gas-phase protolysis RuCp2 + CH3SH → Ru(CH3S)Cp + CpH; ωB97X-D3(BJ); r(Ru–S) for the bond formed in the first product: 2.22 angstrom; Mayer bond order (MBO) of the newly formed Ru–S bond in the first product: 1.00; partial atomic charge (Hirshfeld) on Ru in product 1: 0.24 e; H-C distance (new bond, second product): 1.11 angstrom; Mayer bond order of the new H-C bond in the second product: 0.92